crystal	method	remark	result
Fm-3m PtSn2(111) on P-3m1 ThCu2P2(0001)	r²SCAN+rVV10	this method failed a lab check: work of separation	work of separation 0.955 J/m²
cubic ThN(100) on top of orthorhombic Sr2Sn(100)	r²SCAN+rVV10	this method failed a lab check: work of separation	work of separation 0.944 J/m²
cubic Ag(100) on top of cubic KZnF3(100), lattice match 3	r²SCAN+rVV10	this method failed a lab check: work of separation	work of separation 0.746 J/m²
hexagonal SrAg5(0001) on top of hexagonal MoS2(0001)	r²SCAN+rVV10	this method failed a lab check: work of separation	work of separation 0.866 J/m²
cubic ZrO2(110) on top of cubic Bi4Si3O12(110)	r²SCAN+rVV10	-	work of separation 1.52 J/m²; shortest distance across 2.05 Å; interface dipole -1.22 eV
cubic HoTl(110) on top of hexagonal Co(0001)	r²SCAN+rVV10	-	work of separation 3.01 J/m²; shortest distance across 2.52 Å; contact potential -1.17 eV
C2/c BiO2(001) on C2/c BiVO4(110), fit 2	r²SCAN+rVV10	-	work of separation 0.881 J/m²; shortest distance across 2.13 Å; interface dipole 0.724 eV
tetragonal SrWO4(101) on top of tetragonal CuGaSe2(101)	r²SCAN+rVV10	-	work of separation 0.671 J/m²; shortest distance across 1.98 Å; interface dipole -2.36 eV
Fm-3m TbTe(100) on P63/mmc Mg(0001)	r²SCAN+rVV10	-	work of separation 0.586 J/m²; shortest distance across 2.99 Å; contact potential -0.460 eV
cubic PtSn2(111) on top of cubic Ag(111)	r²SCAN+rVV10	-	work of separation 1.50 J/m²; shortest distance across 2.68 Å; contact potential -0.220 eV
stack of two NiGa2S4 monolayers	r²SCAN+rVV10	this method failed a lab check: work of separation	work of separation 0.264 J/m²
I-42m Cu2ZnGeSe4(001) on P63mc InN(10-10)	r²SCAN+rVV10	-	work of separation 1.15 J/m²; shortest distance across 1.89 Å; interface dipole 0.0412 eV
cubic DyH2(110) on top of cubic YH2(110), lattice match 3	r²SCAN+rVV10	-	work of separation 2.80 J/m²; shortest distance across 2.24 Å; contact potential 0.0470 eV
cubic YH2(111) on top of trigonal La2O2S(0001), lattice match 3	r²SCAN+rVV10	this method failed a lab check: work of separation	work of separation 0.802 J/m²
tetragonal W2B(101) on top of cubic LiGa(110)	r²SCAN+rVV10	-	work of separation 3.07 J/m²; shortest distance across 2.13 Å; contact potential 0.396 eV
hexagonal Nb3Se4(10-10) on top of cubic Ca(111)	r²SCAN+rVV10	-	work of separation 1.60 J/m²; shortest distance across 2.76 Å; contact potential 1.83 eV